| compound | symmetry | system | functional | remark | ΔE<sub>f</sub> [eV] |
|---|---|---|---|---|---|
| ZrScP<sub>2</sub> | R-3m | neutral nitrogen interstitial defect (N<sub>i</sub>), 52-atom simulation cell, with respect to the elemental phases | mBEEF | doubtful: it includes the strain energy of another functional's geometry | 1.0 |
| PdIrRu | P3m1 | neutral iridium monovacancy (V<sub>Ir</sub>) (site 1 of 2), 54-atom simulation cell, with respect to the elemental phases | DFT-r2SCAN | - | 2.2 |